DFT results

The (11-20) surface of GaSiO3 (P-31m) (9.4 Å film) was studied in HSEsol, where its calculated band gap equals 4.70 eV.